compound & case & functional & remark & ⁷¹Ga quadrupolar coupling constant C_Q [MHz] \\
\hline
amorphous Ga-Zn oxide (Ga:Zn = 5:1) & Ga atom (bonded to 4 O; 2.85 Å from the defect) at an O vacancy (charge 0; the missing O was bonded to 3 Ga; nearest metals Ga at 1.6 Å, Ga at 1.6 Å, Ga at 2.9 Å, Zn at 3.7 Å and Ga at 3.7 Å) & HSE06 on r2SCAN geometries & such values missed their lab check; a learned potential made the glass & 28.5 \\